B1 SrS, N substituting for S, 1 out of 16
functional: vdW-DF-C09
theoretical largest energy gap near the Fermi level: 1.964 eV
theoretical ε(lowest unoccupied) − ε(highest occupied): 0.000 eV
experimental value: undoped SrS (Fm-3m): band gap 4.1 eV (298 K)